Computed values

* PdSn3(001) surface (space group Cmce, no. 64), top layer 3 Sn, then 3 Sn: r2SCAN work function 4.29 eV